Ga5 In3 Sb8 (Pm), neutral missing Sb atom (site 6 of 8), 32-atom cell | DFT (PBE) | mean outward relaxation of the nearest neighbours around the defect -0.047 Å | maximum displacement of a host atom from its unrelaxed position 0.991 Å
Al2 P1 Sb1 (P3m1), neutral antisite Sb on the P sublattice, 36-atom cell | r2SCAN meta-GGA | mean outward relaxation of the nearest neighbours around the defect 0.201 Å | maximum displacement of a host atom from its unrelaxed position 0.218 Å
Hf1 N3 Ti1 Zr1 (P3m1), neutral missing Ti atom, 24-atom cell | r2SCAN meta-GGA | mean outward relaxation of the nearest neighbours around the defect 0.102 Å | maximum displacement of a host atom from its unrelaxed position 0.107 Å
Al1 S1 Se1 Tl1 (R3m), neutral missing S atom, 28-atom cell | DFT (PBEsol) | mean outward relaxation of the nearest neighbours around the defect 0.320 Å | maximum displacement of a host atom from its unrelaxed position 0.329 Å